First-principles data

hexagonal lutetium trihydride, neutral vacant H site (VH) (next to 9 H and 3 Lu), 24-atom supercell, H-rich conditions by LDA (remark: doubtful: it includes the strain energy of another functional's geometry) → defect formation energy 1.37 eV
Ca2Cu4ZnGe3 [P-4m2], neutral Zn-on-Cu antisite (site 2 of 3), 30-atom cell by GGA-PBEsol → near-Fermi-level density of states (DOS, window half-width ≈ 0.4 eV) 0.391 states/eV per atom
BeCdSSe [P3m1], (11-20) surface plane, 17.1 Å thick film by HSE → mean nearest-neighbor separation 2.263 angstrom, geometric slab thickness excluding atomic radii 16.29 angstrom, minimum atomic pair distance r_min 2.055 angstrom
Pd2Sc3 [P4/mbm], (100) surface plane, 7.3 Å thick film by GGA-PBEsol → calculated band gap 0.00 eV